DFT results

Compound	Symmetry	Case	Functional	Remark	Result
α-cristobalite SiO2(101) with 4.9 single silanols per nm²	-	loss peak (mostly the O-H stretch of weakly hydrogen-bonded OH bonded to Si; the lower in wavenumber of 2 such) in the infrared difference spectrum (after less before, reacting groups only, field normal to the surface, 20 cm-1 line width) of the step O-HfCl3* + NH3 → O-HfCl2(NH2)* + HCl (earlier: HfCl4 binds at O-H and loses Cl as HCl), 1.6 nm² cell	r²SCAN+rVV10	not checked against measurements; the product may have lower forms	infrared intensity lost (per cell, as that of one line of the same height) 110 km/mol
low-density amorphous InGaZnO₄ (4.75 g/cm³)	-	Zn atom (neighbours O at 1.82, 1.88 and 1.91 Å; nearest metal Zn at 3.08 Å; 2.15 Å from the defect) at an O vacancy (charge +1; the missing O was bonded to 1 In and 3 Zn; nearest metals In at 2.1 Å, Zn at 2.1 Å, Zn at 2.4 Å, Zn at 3.0 Å and Zn at 3.1 Å)	LAK on r²SCAN geometries	not checked against measurements; a learned potential made the glass; it may ionize in a larger cell; the isotropic part lacks core polarization; this form is never the stable one in HSE06	isotropic ⁶⁷Zn hyperfine coupling 1.3 MHz; principal ⁶⁷Zn hyperfine value (smallest in size) 0.8 MHz; principal ⁶⁷Zn hyperfine value (middle in size) -1.7 MHz; principal ⁶⁷Zn hyperfine value (largest in size) 4.8 MHz
ZrO + Br channel of gas-phase ZrOBr dissociation	-	-	PBE0-D3(BJ)//ωB97X-D3(BJ)	not checked against measurements; a ground state's spin is unsure	bond dissociation energy at 0 K 4.26 eV
Al3Ni	Pnma	antisite disorder, long-range order parameter 0.75, where 1 is ordered and 0 random	PBEsol	-	root-mean-square displacement of the atoms from their lattice sites 0.30 Å; largest principal strain against the perfect crystal at equal volume (in any cell, uncertain by up to 2 points) 1.4 %
Hf(NEtMe)4 adsorbed on Si(111), with one H on each top Si atom	-	coverage 0.65 per nm², intact	rev-vdW-DF2//r²SCAN+rVV10	not checked against measurements	adsorption energy (negative if bound) -0.63 eV
wurtzite GaN containing 41.7 at.% erbium relative to total cations	-	stress-free, one quasi-random Ga28Er20N48 cell	PBEsol	not checked against measurements	longitudinal sound speed along c at open circuit 5.25 km/s
silicon carbide	P6₃mc	Na interstitial at the C-core 30° basal Shockley partial dislocation, 4H polytype, Burgers vector 1/3⟨1-100⟩, line along ⟨11-20⟩, glide plane (0001), core structure: glide set, with its core atoms paired along the line, one defect per 12.3 Å of line	r²SCAN	-	distance from Na to its nearest atom (at the core, charge +1) 2.26 Å; Löwdin charge of Na (at the core, charge +1) 0.82 e; distance of its best site from the core's centre (charge +1) 0.4 Å; excess Voronoi volume of its best site in the clean core (charge +1) 3.5 %
vitreous Si₃N₄	-	one H2 molecule, at one cell's lowest site, centred 2.47 Å from the nearest atom of the undisturbed glass, closest contact H to Si 2.44 Å	rev-vdW-DF2 on r²SCAN+rVV10 geometries	not checked against measurements; a learned potential made the glass; for the intact gas, which may also react with the glass	solution energy (from the free gas, negative if bound) 0.02 eV
the reaction BH2Cl* → BHCl* + H* on Rh(111)	-	-	rev-vdW-DF2	not checked against measurements	reaction energy (each species adsorbed separately) 0.26 eV
O/Ru(101̄0) with 26.2 O atoms nm⁻² adsorbed on the originally clean surface	-	removal of one surface atom as RuO4(g), 0.92 nm² cell	r²SCAN+rVV10	not checked against measurements; a rebuilt layer, which a real surface needn't reach; an upper bound; its electronic state is in doubt; r2SCAN+rVV10's magnetism here may be an artefact	removal energy (at the easiest site found, with any ligands taken from the surface) 6.61 eV
Br₂ adsorbed on hydroxylated α-Al₂O₃(0001) with 15.3 × 10¹⁴ bridging OH per cm²	-	coverage 0.73 per nm², intact	r²SCAN+rVV10	-	net Bader charge on the adsorbate -0.16 e; vacuum level shift on adsorption 0.81 eV
clean copper (111) surface	-	reaction [CHO2]* + HfCp(NMe2)3 → NMe2* + [CHO2]Hf(C5H5)(NMe2)2* (HfCp(NMe2)3 = (cyclopentadienyl)tris(dimethylamido)hafnium) at a full inhibitor layer of HCOOH (bound by HCOOH → CHO2* + ½ H2; 6.7 per nm²), 1.48 nm² cell, gas at 10 Pa	transition-state theory on r²SCAN+rVV10	not checked against measurements; a lower path may exist; a surface atom is drawn up, over an unknown barrier; an unconfirmed saddle; with estimated vibrations	log10 of the prefactor of the reaction from the adsorbed state in s⁻¹ (250 °C) 12.7; log10 of the rate constant of the reaction from the adsorbed state in s⁻¹ (250 °C) -3.4
iridium	Fm3̄m	Bᵢ migration, at the highest saddle for diffusion in three dimensions, B next to 4 Ir	r²SCAN	rough, from a coarse k-mesh	relaxation volume 12.4 Å³
HZO	Pc	O-site vacancy adjacent to a substitutional N impurity at the O site, polar orthorhombic phase, Hf and Zr in alternate (001) planes, charge 0, spin 1/2, on the O site with 1 Hf and 2 Zr at a mean 2.11 Å and the O site with 2 Hf and 2 Zr at a mean 2.19 Å, about C1 symmetry, nucleus: Zr with 5 O at 2.04 to 2.26 Å and 1 N at 2.07 Å, 3.93 Å from the atom with the most spin	r²SCAN on HSE06 geometries	-	quadrupole coupling eQVzz/h of ⁹¹Zr -42.0 MHz; net spin on the atom (in its Voronoi cell) 0.133 electrons
gas-phase reaction Si(CH3)2(N(CH3)2)2 + Si(NH2)4 → Si(CH3)2(N(CH3)2)(NHSi(NH2)3) + HN(CH3)2	-	second reactant: a molecular model of an amino group; surface modeled: silicon nitride	r²SCAN-D4//ωB97X-D3(BJ)	not checked against measurements	activation enthalpy at 298 K (from separated reactants, singlet path) 126.7 kJ/mol
Ta substituting for one Al atom at a depth of 4.4 Å in Al/Ir-terminated IrAl(110)	-	-	RPBE on rescaled rev-vdW-DF2 geometries	the same calculation in rev-vdW-DF2 missed its lab check on pure metals	substitution energy (Ta taken from solid Ta, Al returned to solid Al) 1.23 eV
cubic BAs	F-43m	F on As's site, charge +1, 1 unpaired electron, F relaxed off the site, no free-carrier scattering	PBEsol (partly with r²SCAN force constants) + T-matrix and Boltzmann transport	the same calculation in r2SCAN missed its lab check on dopants that give free carriers; leaves out scattering by the defect's spin or reorientation; from a small supercell, whose images affect the defect strongly	lattice thermal conductivity at 300 K (1e17 defects/cm³) 1210 W/(m K); lattice thermal conductivity at 300 K (1e18 defects/cm³) 929 W/(m K); lattice thermal conductivity at 300 K (1e19 defects/cm³) 332 W/(m K); lattice thermal conductivity at 300 K (1e20 defects/cm³) 86.7 W/(m K)
a C dangling bond (backed by three Si) near the interface of SiO2 on the polar faces of 4H-SiC	-	0.8 Å into the 4H-SiC from interface 2, the C face, (000-1), of 4H-SiC against SiO2, total charge +1, reaction: among the atoms of C-H + H in a bond of the channel, a step that breaks C-H and Si-H and forms C-H and C-Si	r²SCAN + transition-state theory with a kT/h prefactor	one path at one site in one model; a more direct path may be much lower; the reactants have a lower arrangement; the same calculation in HSE06 missed its lab check	log10 of the zero-point-corrected forward rate per second (at 125 °C) 6.2; log10 of the zero-point-corrected forward rate per second (at 400 °C) 9.2
gas-phase ion-pair formation e⁻ + Hacnac → acnac⁺ (rearranged) + H⁻ + e⁻	-	parent molecule: 4-methylamino-3-penten-2-one, acnac: the neutral radical of the 4-methylamino-3-penten-2-onato ligand	B2GP-PLYP-D3(BJ)//ωB97X-D3(BJ)	not checked against measurements	thermochemical threshold energy at 0 K 9.57 eV
zinc-blende InP	F-43m	vacancy of In next to a vacancy of P, charge -1, spin 1/2, about C3v symmetry, nucleus: In with 4 P at 2.55 to 2.58 Å, 4.06 Å from the atom with the most spin, mean of 3 alike	HSE06	this charge is never the stable one; the isotropic part lacks core polarization	principal ¹¹⁵In hyperfine value (smallest in size) 48.9 MHz; principal ¹¹⁵In hyperfine value (middle in size) 50.0 MHz; principal ¹¹⁵In hyperfine value (largest in size) 60.3 MHz
amorphous WO₃ with an OH density of 4.1 nm⁻², as a model of native W oxide	-	MoO2Cl2 adsorbed on a full inhibitor layer of ethanol (bound by EtOH + OH* → C2H5O* + H2O; 3.4 per nm²), less one molecule per cell,, 1.46 nm² cell, gas at 10 Pa	transition-state theory on rev-vdW-DF2//r²SCAN+rVV10	not checked against measurements; one patch of a glass that a learned potential made; with estimated vibrations	log10 of the equilibrium fractional coverage by the intact molecule, ignoring reactions (400 °C) -9.8
clean (100)-oriented TiN surface	-	reaction [C4H9S]* + Ru(EtCp)(dmpd) → dmpd* + [C4H9S]Ru(EtCp) (Ru(EtCp)(dmpd) = (2,4-dimethylpentadienyl)(ethylcyclopentadienyl)ruthenium) at a full inhibitor layer of butanethiol (bound by BuSH → C4H9S* + ½ H2; 5.6 per nm²), 1.78 nm² cell, gas at 10 Pa	transition-state theory on r²SCAN+rVV10	not checked against measurements; from a constrained structure, not a true saddle; the final products' energy is unknown; the reference layer relaxed to a lower form; with estimated vibrations	log10 of the net rate per site in s⁻¹, ignoring competing reactions (150 °C) -96.4; log10 of the net rate per site in s⁻¹, ignoring competing reactions (250 °C) -78.2; log10 of the net rate per site in s⁻¹, ignoring competing reactions (350 °C) -65.8
surface decomposition of CH₂C(C)CH₂* to CH₂C(C)CH* + H* on the Si termination of tetragonal-phase MoSi₂(112)	-	-	optB88-vdW//rev-vdW-DF2	not checked against measurements; the surface itself rearranges	reaction energy (each species adsorbed separately) -0.16 eV
amorphous phase of In-Ga-Zn-O with 3:1:2 cation stoichiometry	-	In atom (bonded to 6 O at 2.04 to 2.63 Å), defect-free, quenched sample 4	r²SCAN	such values missed their lab check, which had only other elements; a learned potential made the glass; the sign means little, as η is near 1	quadrupole coupling C_Q of ¹¹⁵In -151 MHz; field-gradient asymmetry η 1
SiHI₂(a) → SiHI(a) + I(a) on the Si-terminated (111) face of NiSi₂	-	-	RPBE//rev-vdW-DF2	-	activation barrier from the adsorbed reactant 0.66 eV
thermal CoSi₂ ALD on Si-terminated CoSi₂(111) with Co(iPr2DAD)2 as the cobalt source and SiH₃CH₃ as the subsequent co-reactant	-	doses: 10 Pa for 2 s then 100 Pa for 10 s, with 5 s purges, iPr-dad: 1,4-diisopropyl-1,4-diazabutadiene	a mean-field microkinetic model on optB88-vdW//rev-vdW-DF2 (worse than guessing on published processes)	this model missed its lab check; growth from the precursor alone may be false; the model has no sink for the precursor's carbon, so any that stays limits growth; no growth of CoSi2, with solid Si3N4 favoured; that may be false, as this functional puts deposition too far uphill; not yet steady	net Co growth per cycle (400 °C) 0.0065 atoms/nm²; net Si growth per cycle (400 °C) 0.013 atoms/nm²
the gas-phase reaction BF3(C2H4) → BF3 + C2H4	-	-	PBE0-D3(BJ)	this method missed its lab check; a ligand is only loosely held	bond dissociation enthalpy at 298 K 10.0 kJ/mol; reaction entropy at 298 K and 1 bar 100 J/(mol K)
hydrogen interstitial (H_i) in amorphous In-Ga oxide with In:Ga = 2:1	-	mean over samples	HISS + transition-state theory with r²SCAN prefactors	a learned potential made the glass; the activation energy is too high, to judge by measurements	log10 of the defect's diffusivity in cm²/s (at 100 °C, Fermi level at the conduction band minimum, with trapping at charge -1) -20.0; log10 of the defect's diffusivity in cm²/s (at 200 °C, Fermi level at the conduction band minimum, with trapping at charge -1) -15.9; log10 of the defect's diffusivity in cm²/s (at 300 °C, Fermi level at the conduction band minimum, with trapping at charge -1) -13.3; log10 of the defect's diffusivity in cm²/s (at 400 °C, Fermi level at the conduction band minimum, with trapping at charge -1) -11.5
amorphous Ga2O3	-	O atom (bonded to 3 Ga; 2.55 Å from the defect) (the higher in coupling of 2 such) at an O vacancy holding one H (charge -1; as H on metal; the missing O was bonded to 3 Ga; nearest metals Ga at 1.6 Å, Ga at 1.9 Å, Ga at 2.4 Å, Ga at 3.2 Å and Ga at 3.5 Å)	HSE06 on r²SCAN geometries	such values missed their lab check; a learned potential made the glass; metals trap two of the electrons, and in HSE06 such forms are almost never as stable as charge +1	quadrupole coupling C_Q of ¹⁷O 6.31 MHz
substrate-free ZrO₂ film 12 cation layers thick, cut parallel to the (100) plane of the monoclinic P21/c crystal	-	bare	LDA on r²SCAN+rVV10 geometries	not checked against measurements	surface energy (mean of both faces) 1.82 J/m2; energy relative to the bulk monoclinic (P21/c) phase 261.6 meV per cation; magnitude of the difference between its faces' vacuum levels 0.02 eV
gas-phase silylation Ru(C2H5)Cp(CO)2 + Si2H6 → Ru(SiH3)Cp(CO)2 + SiH3CH2CH3	-	-	ωB97X-D3(BJ)	-	Ru-Si distance (new bond in the first product) 2.36 Å; Ru-Si Mayer bond order (new bond in the first product) 0.90; Hirshfeld charge on the Ru in the first product 0.25 e; Si-C distance (new bond in the second product) 1.87 Å; Si-C Mayer bond order (new bond in the second product) 1.06; Hirshfeld charge on the Si in the second product 0.30 e
clean molybdenum (110) surface	-	reaction MoOCl4 → MoOCl3* + Cl* at a full inhibitor layer of ethanol (bound by EtOH → C2H5O* + ½ H2; 5.9 per nm²), 1.54 nm² cell	rev-vdW-DF2//r²SCAN+rVV10	not checked against measurements; a product has no bond to the surface, and might desorb; the inhibitors move aside, over an unknown barrier	reaction energy (from the separated reactants to the adsorbed products) -2.71 eV